We ran a collision-limit estimate on r2SCAN-D4//PBE0-D3(BJ) with Lindemann falloff on the gas-phase reaction WH2Cp2 → WH2Cp + Cp (remark: not checked against measurements; a ground state's spin is unsure; the products need a change of spin) and found that its log k upper limit (base 10, k in s⁻¹) at 300 °C and 100 Pa N₂ is -23.0. When the gas-phase reaction Pt(CH3)3Cp → Pt(CH3)2Cp + CH3 is calculated with a collision-limit estimate on PBE0-D3(BJ) with Lindemann falloff (remark: not checked against measurements), the log k upper limit (base 10, k in s⁻¹) at 300 °C and 100 Pa N₂ is -0.5.